DFT results

LiBaInP2 (lithium barium indium phosphide) (space group No. 156)
functional: PBE
E_form: -0.75 eV atom⁻¹

Rb2MnV2O6Cl2 (space group No. 8)
functional: r2SCAN+U
E_form: -2.29 eV atom⁻¹

Nb3Ru5 (space group Cmmm), no spin
functional: PBE
E_form: -0.22 eV atom⁻¹

Cs-Na-Bi compound Cs2NaBi (space group No. 194)
functional: HSEsol
E_form: -0.46 eV atom⁻¹

CsFeO2 (cesium iron oxide) (space group No. 15)
functional: r2SCAN+rVV10
E_form: -1.70 eV atom⁻¹

PtGe2I6 (space group No. 43)
functional: r2SCAN+rVV10
E_form: -0.09 eV atom⁻¹

CoAlCr2O6 (cobalt aluminum chromium oxide) (space group No. 146)
functional: r2SCAN+U
E_form: -2.31 eV atom⁻¹

TaWB8 (tantalum tungsten boride) (space group No. 187)
functional: r2SCAN
E_form: -0.24 eV atom⁻¹

Tb2WB6 (terbium tungsten boride) (space group No. 191)
functional: PBE
E_form: -0.49 eV atom⁻¹

Na2Sr2OTe2 (space group No. 139)
functional: r2SCAN+rVV10
E_form: -1.89 eV atom⁻¹

ZnMnF5 (space group C2/c)
functional: r2SCAN+U+rVV10
E_form: -2.61 eV atom⁻¹

Na5Mn5P4N (space group No. 12)
functional: r2SCAN
E_form: -0.62 eV atom⁻¹